{"formula": "KNaGe2Cl6", "sg": "C2/c, monoclinic", "xc": "r²SCAN+rVV10", "electron band mass [m₀]": 1.60}
{"formula": "LaNbPt2Sn2", "sg": "Pmn2_1, orthorhombic", "xc": "r2SCAN", "convex hull distance ΔE_hull [meV/atom]": 19, "cohesive energy (E_coh) [eV/atom]": 5.57, "ρ_calc [g/cm3]": 10.14, "formation energy per atom including spin-orbit coupling [eV/atom]": -0.859}
{"formula": "FeGa2SeS3", "sg": "P1, triclinic", "xc": "r2SCAN", "electron mass 20° off the c-axis [m₀]": 1.6, "effective mass of electrons at an angle of 5° to the crystallographic a axis [m₀]": 3.1, "m_e* at 2° from the (010) plane normal [m₀]": 26}
{"formula": "Pt2Zn4GaAl", "sg": "P-6m2", "xc": "r2SCAN", "450 nm reflectance [%]": 50, "550 nm reflectance [%]": 47, "633 nm reflectance [%]": 50, "650 nm reflectance [%]": 48}
{"formula": "Y4Pt3Cu", "sg": "Pmm2, orthorhombic", "xc": "r2SCAN", "Y 4d electron count per atom (filled states)": 2.0, "band center ε_4d − E_F of occupied Y states [eV]": -2.51, "Pt 5d electron count per atom (filled states)": 9.0, "band center ε_5d − E_F of occupied Pt states [eV]": -3.49, "Cu 3d electron count per atom (filled states)": 9.7, "band center ε_3d − E_F of occupied Cu states [eV]": -3.18}
{"formula": "Ca3In2", "sg": "P4_2/mnm, tetragonal", "xc": "r2SCAN", "In 5s electron count per atom (filled states)": 1.5, "band center ε_5s − E_F of occupied In states [eV]": -5.28, "In 5p electron count per atom (filled states)": 3.1, "band center ε_5p − E_F of occupied In states [eV]": -1.49}
{"formula": "Pt5HgP", "sg": "P4/mmm, tetragonal", "xc": "r2SCAN", "modulus of elasticity in shear [GPa]": 57.0, "tensile modulus [GPa]": 157, "Poisson ratio": 0.38, "ρ_calc [g/cm3]": 18, "B [GPa]": 217, "universal anisotropy index A^U": 1.6}
{"formula": "V2B3", "sg": "Cmcm, orthorhombic", "xc": "r2SCAN", "resistivity–mean free path product along the worst axis [×10⁻¹⁶ Ω m²]": 13.3}